Calculations on chromium at an interstitial site (Cr(i)) in B-niobia with HSE06 yield a Cr–O nearest-neighbour bond length for charge +6 of 1.61 angstrom, a Cr–O nearest-neighbour bond length for charge +5 of 1.62 angstrom, a Cr–O nearest-neighbour bond length for charge +4 of 1.75 angstrom, a Cr–O nearest-neighbour bond length for charge +3 of 1.93 angstrom, a Cr–O nearest-neighbour bond length for charge +2 of 1.93 angstrom and a Cr–O nearest-neighbour bond length for charge +1 of 1.94 angstrom.
Calculations on a chromium substitutional on silicon (Cr(Si)) in zirconium(IV) silicate (space group I4_1/amd) with DD-RSH-CAM yield a Cr–O nearest-neighbour bond length for charge -1 of 1.82 angstrom, an off-center distance of the Cr dopant, charge state -1 of 0.00 angstrom, a Cr–O nearest-neighbour bond length for charge -2 of 1.91 angstrom and an off-center distance of the Cr dopant, charge state -2 of 0.00 angstrom.